Simulation summary

a-InGaZnO4 (cooling rate 3 K/ps), O atom (neighbours Ga at 1.86 Å (which has 4 O), Ga at 1.89 Å (3 O), Zn at 1.96 Å (4 O); 2.89 Å from the defect) at an O vacancy (charge +1; the missing O was bonded to 1 Ga and 2 Zn; nearest metals Ga at 1.8 Å, Zn at 2.1 Å, Zn at 2.1 Å, Zn at 3.2 Å and Zn at 3.5 Å) by r²SCAN (remark: a learned potential made the glass; this form is never the stable one in HSE06) => N_s↑ − N_s↓ in the atom's PAW sphere 0.008 electrons, p component of the local spin magnetization in the PAW sphere 0.048 electrons
Cl at the Rh(111)/TaN(0001) coincidence interface with N-terminated WC-type TaN, solute at the most open of the Rh sites, 1.00 nm² of interface per solute, matching 16:13 surface unit cells, rotated 13.9°, TaN at 1.5% and 1.5% strain by r²SCAN (remark: not checked against measurements; an idealized interface, with no sites tried inside the TaN) => energy of the segregated solute minus that of the solute on a substitutional site in bulk Rh -0.05 eV
short-circuited Pd(001)/BaTiO3(001)/Pd(001) capacitor with a tetragonal P4mm film, 17 cation planes thick, ending in BaO, fcc Pd strained to fit the film, abrupt single-domain model, planes counted from the interface that the polarization points away from by r2SCAN+rVV10 (remark: not checked against measurements) => N(E_F) in cation plane 1 0.018 per eV per cation, N(E_F) in cation plane 2 0.018 per eV per cation, N(E_F) in cation plane 3 0.00049 per eV per cation, N(E_F) in cation plane 4 0.0012 per eV per cation, N(E_F) in cation plane 5 1.4e-05 per eV per cation, N(E_F) in cation plane 6 8.3e-05 per eV per cation
Ru(0001) (clean surface), surface Ru atom (bonded to 9 Ru, and to Hf of the adsorbate; level with the adsorbate-free surface's top heavy atom) beside intact adsorbed HfI4, surface concentration Γ = 0.99 nm⁻² by r2SCAN+rVV10 (remark: partly dissociated, with a bond stretched by over 18%) => Ru-Ru bond length (min) 2.56 angstrom, max. Ru-Ru bond distance 2.81 angstrom, bond length between surface Ru and adsorbate Hf 2.43 angstrom